## PbGe(110) surface (F-43m, no. 216), 11.4-Å-thick slab
GGA-PBE results
remark: doubtful
average DOS within approximately ±0.2 eV of the Fermi level: 0.233 states/eV per atom

## Hf5Zr(11-20) surface (P-6m2, no. 187), 4.7-Å-thick slab
GGA-PBEsol results
average DOS within approximately ±0.2 eV of the Fermi level: 1.187 states/eV per atom

## HfTiN (Pmn21, no. 31)
AM05 results
average DOS within approximately ±0.2 eV of the Fermi level: 0.448 states/eV per atom

## α-Cr
RPBE results
remark: doubtful
average DOS within approximately ±0.2 eV of the Fermi level: 0.696 states/eV per atom
avg. Fermi velocity v_F: 5.164 10⁵ m/s

## bcc In(001) surface, 7.4-Å-thick slab
LDA+SOC results
remark: doubtful: the k-mesh, or the interpolation on it, may be too coarse
average DOS within approximately ±0.2 eV of the Fermi level: 0.345 states/eV per atom

## CoNi2, (0001)-oriented film, ~12 Å slab cut parallel to {111} of the cubic parent structure, with Pt occupying the outermost Ni sites
optB88-vdW results
average DOS within approximately ±0.2 eV of the Fermi level: 1.129 states/eV per atom
near-E_F spin polarization: -69.99 %
maximum atom-resolved spin moment: 1.751 μB

## hcp Rh(10-11) surface (P63/mmc, no. 194), 6.2-Å-thick slab
GGA-PBE results
average DOS within approximately ±0.2 eV of the Fermi level: 1.775 states/eV per atom

## WZrSi2 (Pmc21), (010) surface, 10.0 Å film
GGA-PBE results
average DOS within approximately ±0.2 eV of the Fermi level: 0.688 states/eV per atom